First-principles data

Q: What does HSE (33% exact exchange) with charged-cell correction give for GeO2, doped with 10^16.3 cm⁻³ Ga, grown at 600 °C with anion share 1 and 10^−5 bar of hydrogen, annealed at 600 °C (remark: hydrogen from H2 or its compound with the anion, whichever gives it the lower chemical potential)?
A: The acceptor energy level is 0.682 eV.

Task: estimate the HSE06 result for Y2O2Se (space group P-3m1, no. 164).
Answer: formation energy per atom -3.29 eV/atom

Task: estimate the r²SCAN result for Zr2PbC (space group P6_3/mmc, no. 194).
Answer: theoretical density 8.93 g cm⁻³, signed distance to the hull of all other phases (positive above) -37 meV atom⁻¹, cohesive energy per atom 6.25 eV/atom and total density of states (TDOS) at E_F 0.41 per eV per atom
In experiments on it, the density is 9.2 g/cm³ (M2AX (211 MAX phase), theoretical density from lattice parameters).

Task: estimate the r²SCAN result for K2NiF4-type Sr2HfO4.
Answer: magnetization M 0.00 μB per atom

Q: What does HSE06 give for RbSiHSe (space group C2/m, no. 12)?
A: The theoretical minimum direct energy gap is 1.63 eV.

Q: What does PBEsol give for LaCuBiAs (space group P4/nmm, no. 129)?
A: The theoretical density is 8.76 g cm⁻³ and the total density of states (TDOS) at E_F is 0.26 per eV per atom.

Task: estimate the r²SCAN result for Sr2H3Br (space group P-3m1, no. 164).
Answer: magnetization M 0.00 μB per atom

Q: What does r2SCAN+rVV10 give for the LiBiO2(001) surface (space group P4/nmm, no. 129)?
A: The semi-local DFT electron affinity (EA) is 3.06 eV and the semilocal IP is 4.31 eV.

Task: estimate the PBE result for YRe4Si2 (space group Cmmm, no. 65).
Answer: theoretical density 12.63 g cm⁻³, cohesive energy per atom 6.82 eV/atom and total density of states (TDOS) at E_F 0.67 per eV per atom

Q: What does VASP (HSE06 on PBE+U geometries) give for P in AlN?
A: The E_t − E_v is 0.9245 eV, the log₁₀ of the hole capture rate constant is -8.08 cm³/s and the coefficient of radiative electron capture is 5.22 10⁻¹³ cm³/s.

Q: What does r²SCAN give for Li2Al2CO2 (space group R-3m, no. 166)?
A: The average surface energy of the equilibrium crystal shape is 0.79 J m-2, the relative area of the most exposed facet family in the Wulff construction is 53 %, the flatness of the equilibrium crystal habit is 1.65, the elongation of the Wulff shape is 1, the equilibrium crystal shape (ECS) sphericity Ψ is 0.81 and the nanoparticle formation energy (size 5 nm) is -1.633 eV/atom.

Q: What does r²SCAN give for the (101) surface of Pd4PbBi2P (space group Imm2)?
A: The surface formation energy is 0.62 J m-2.

Task: estimate the r²SCAN result for the WNiP(210) surface (space group Pnma, no. 62) (treated as non-magnetic).
Answer: electron work function 4.81 eV

Q: What does r2SCAN+rVV10 give for the tetragonal GeS2(110) surface (space group I-42d, no. 122)?
A: The surface formation energy is 0.60 J m-2.

Q: What does r2SCAN+rVV10 give for MgTeO4 (space group P2/c, no. 13)?
A: The magnetization M is 0.00 μB per atom.

Task: estimate the PBE result for Y3Pb (space group Pm-3m, no. 221).
Answer: theoretical density 6.71 g cm⁻³, signed distance to the hull of all other phases (positive above) 112 meV atom⁻¹, cohesive energy per atom 4.16 eV/atom and total density of states (TDOS) at E_F 1.38 per eV per atom